| compound | space group | case | functional | result | lab value |
|---|---|---|---|---|---|
| Al4Co2RhRu | Pmm2, #25 | +0.8% axial strain in the [010] direction | PBEsol | lattice constant a 2.920 Å; lattice constant b 4.129 Å; lattice constant c 16.34 Å; density 7.247 g/cm³; mean distance to the nearest neighbour 2.478 Å; shortest distance from Rh to its first shell of neighbours 2.507 Å | - |
| SnTl2Te3 | C2/m, #12 | biaxial ε_∥ = -2.4%, (001) plane | rev-vdW-DF2 | lattice constant a 23.78 Å; lattice constant b 4.259 Å; lattice constant c 8.196 Å; density 7.303 g/cm³; mean distance to the nearest neighbour 2.990 Å; shortest distance from Te to its first shell of neighbours 2.759 Å | unstrained SnTl2Te3 (orthorhombic, Pnma): density = 7.6 g/cm³ (calculated from lattice parameters, X-ray density) |
| Ge2STe | Pm, #6 | - | PBEsol | lattice constant a 4.176 Å; lattice constant b 3.964 Å; lattice constant c 5.820 Å; density 5.268 g/cm³; mean distance to the nearest neighbour 2.559 Å; β of the conventional cell 93.78 ° | - |
| rocksalt scandium antimonide | - | - | LDA | lattice constant a 5.753 Å; density 5.816 g/cm³; mean distance to the nearest neighbour 2.877 Å; shortest distance from Sb to its first shell of neighbours 2.877 Å; longest distance from Sb to its first shell of neighbours 2.877 Å | a = 5.859 Å (NaCl type) |
| 6H-zinc sulphide | - | biaxial ε_∥ = +1.6%, (0001) plane | PBEsol | lattice constant a 3.848 Å; lattice constant c 18.39 Å; density 4.116 g/cm³; mean distance to the nearest neighbour 2.327 Å; shortest distance from Zn to its first shell of neighbours 2.325 Å; longest distance from Zn to its first shell of neighbours 2.343 Å | unstrained ZnS (6H, P63mc): a = 3.82, c = 18.72 Å, density = 4.099 g/cm³ |
| Cd4Mg2Se3Te3 | P3m1, #156 | under 3 GPa pressure | PBEsol | lattice constant a 4.342 Å; lattice constant c 21.25 Å; density 5.350 g/cm³; mean distance to the nearest neighbour 2.624 Å; shortest distance from Te to its first shell of neighbours 2.692 Å; longest distance from Te to its first shell of neighbours 2.769 Å | - |
| ReMo2TiTe8 | P-6m2, #187 | - | rev-vdW-DF2 | lattice constant a 3.619 Å; lattice constant c 27.64 Å; density 7.666 g/cm³; mean distance to the nearest neighbour 2.743 Å; shortest distance from Mo to its first shell of neighbours 2.747 Å; longest distance from Mo to its first shell of neighbours 2.757 Å | - |
| In4NPAs2 | R3m, #160 | -4.5% axial strain in the [0001] direction | PBE | lattice constant a 4.189 Å; lattice constant c 39.05 Å; density 5.490 g/cm³; mean distance to the nearest neighbour 2.455 Å; shortest distance from N to its first shell of neighbours 2.160 Å; longest distance from N to its first shell of neighbours 2.458 Å | - |
| NaSbCrO4 | P4_322, #95 | - | PBE+U | lattice constant a 6.639 Å; lattice constant c 8.116 Å | - |
| Sn2Si3Ge4C | P3m1 | at 8 GPa | PBE | lattice constant a 3.802 Å; lattice constant c 16.20 Å; density 5.109 g/cm³; mean distance to the nearest neighbour 2.295 Å; shortest distance from Sn to its first shell of neighbours 2.508 Å; longest distance from Sn to its first shell of neighbours 2.571 Å | - |
| Mn2Sb2Te5 | P-3m1, #164 | FM ordering | rev-vdW-DF2 | lattice constant a 4.188 Å; lattice constant c 16.96 Å; density 6.391 g/cm³; mean distance to the nearest neighbour 2.928 Å | - |
| Pb2KPCl2 | P-6m2, #187 | under 2 GPa pressure | PBEsol | lattice constant a 4.020 Å; lattice constant c 11.40 Å; density 5.779 g/cm³; mean distance to the nearest neighbour 2.936 Å | - |
| Si2CGe | R3m | +1.5% biaxial strain in the (0001) plane | PBE | lattice constant a 3.611 Å; lattice constant c 17.67 Å; density 3.515 g/cm³; mean distance to the nearest neighbour 2.070 Å; shortest distance from C to its first shell of neighbours 1.911 Å; longest distance from C to its first shell of neighbours 2.177 Å | - |
| Ir2RuTiO8 | Pmmm, #47 | biaxial ε_∥ = -1%, (001) plane | PBE | lattice constant a 3.087 Å; lattice constant b 6.383 Å; lattice constant c 6.483 Å; density 8.598 g/cm³; mean distance to the nearest neighbour 1.966 Å; shortest distance from Ru to its first shell of neighbours 1.936 Å | - |
| Pd2GeSi | Pmc21 | +3% biaxial strain in the (001) plane | PBEsol | lattice constant a 3.624 Å; lattice constant b 6.330 Å; lattice constant c 5.477 Å; density 8.287 g/cm³; mean distance to the nearest neighbour 2.455 Å; shortest distance from Si to its first shell of neighbours 2.415 Å | - |
| ScTlF4 | P4/mmm, #123 | - | PBEsol | lattice constant a 3.993 Å; lattice constant c 6.636 Å; density 5.106 g/cm³; mean distance to the nearest neighbour 2.177 Å; shortest distance from Sc to its first shell of neighbours 1.982 Å; longest distance from Sc to its first shell of neighbours 1.996 Å | - |
| AlYSc2O6 | P-6m2, #187 | under 16 GPa pressure | LDA | lattice constant a 3.361 Å; density 4.561 g/cm³; mean distance to the nearest neighbour 1.953 Å; mean distance from the Y site to its 5 nearest neighbours 2.030 Å | - |
| AgRu | Cmmm, #65 | under 9 GPa pressure | PBEsol | lattice constant a 2.731 Å; lattice constant b 4.498 Å; lattice constant c 4.719 Å; density 11.97 g/cm³; mean distance to the nearest neighbour 2.631 Å; shortest distance from Ru to its first shell of neighbours 2.631 Å | - |
| Ta2V2BaO9 | Cmc2_1, #36 | - | PBE+U | lattice constant a 25.14 Å; lattice constant b 5.657 Å; lattice constant c 5.565 Å | - |
| MoW3O12 | P4, #75 | biaxial ε_∥ = +1.5%, (001) plane | PBE | lattice constant a 5.371 Å; density 6.010 g/cm³; mean distance to the nearest neighbour 1.830 Å; shortest distance from Mo to its first shell of neighbours 1.727 Å; longest distance from Mo to its first shell of neighbours 1.916 Å | - |
| Cd3Se2Te | P3m1, #156 | - | r2SCAN | lattice constant a 4.438 Å; lattice constant c 10.87 Å; density 5.579 g/cm³; mean distance to the nearest neighbour 2.683 Å; shortest distance from Cd to its first shell of neighbours 2.649 Å; longest distance from Cd to its first shell of neighbours 2.833 Å | - |
| Ta2O5 (tantala) | Pmmn, #59 | biaxial ε_∥ = +1%, (100) plane | PBEsol | lattice constant a 3.815 Å; lattice constant b 13.15 Å; lattice constant c 3.905 Å; density 7.494 g/cm³; mean distance to the nearest neighbour 1.913 Å; shortest distance from Ta to its first shell of neighbours 1.877 Å | unstrained Ta2O5 (phase not stated): density = 8.2 g/cm³ (printed as specific gravity) |
| AlCu | P-6m2 | +0.8% biaxial strain in the (0001) plane | LDA | lattice constant a 2.753 Å; lattice constant c 3.968 Å; density 5.773 g/cm³; mean distance to the nearest neighbour 2.542 Å; shortest distance from Al to its first shell of neighbours 2.542 Å; longest distance from Al to its first shell of neighbours 2.753 Å | unstrained AlCu (body-centered orthorhombic): density = 5.13 g/cm³ |
| Zn2NCl | R3m, #160 | biaxial ε_∥ = -1%, (0001) plane | PBE+D3(BJ) | lattice constant a 3.408 Å; lattice constant c 19.39 Å; density 4.601 g/cm³; mean distance to the nearest neighbour 2.043 Å; shortest distance from Cl to its first shell of neighbours 2.425 Å; longest distance from Cl to its first shell of neighbours 2.425 Å | - |